DFT results

HfTi2In in P4/mmm | DFT-LDA | atomic volume: 18 A^3/atom
HgB2C8N8 in P-3m1, (0001)-plane biaxial strain: +1.5% | r2SCAN+D3(BJ) | atomic volume: 17 A^3/atom
In3P2As in P-4m2 | r²SCAN | atomic volume: 27 A^3/atom
BaSnSeO6 in P312 | r²SCAN | atomic volume: 15 A^3/atom